DFT results

| compound | system | functional | remark | result |
|---|---|---|---|---|
| MeC(NMe)2* + HCOOH* → MeC(NMe)(NHMe)* + HCOO* on Ru(10-11) | HMe-amd: N,N'-dimethylacetamidine, Me-amd: N,N'-dimethylacetamidinate | harmonic transition-state theory on rev-vdW-DF2 | this method missed its lab check on barriers | log10 of the forward rate constant in s⁻¹ at 200 °C, per site at unit coverages 7.4; log10 of the forward rate constant in s⁻¹ at 300 °C, per site at unit coverages 8.4; log10 of the forward rate constant in s⁻¹ at 400 °C, per site at unit coverages 9.0; log10 k_b (s⁻¹ per site, unit coverages) at 300 °C 3.4 |
| reaction Mo((CH3)3CN)2(C2H4)Cl* → Mo((CH3)3CN)2Cl* + C2H4* on Mo(110) | - | harmonic transition-state theory on RPBE//rev-vdW-DF2 | - | decadic logarithm of the forward rate coefficient in s⁻¹ at 200 °C 12.3; decadic logarithm of the forward rate coefficient in s⁻¹ at 300 °C 12.5; decadic logarithm of the forward rate coefficient in s⁻¹ at 400 °C 12.7; log10 k_b (s⁻¹ per site, unit coverages) at 300 °C 8.4 |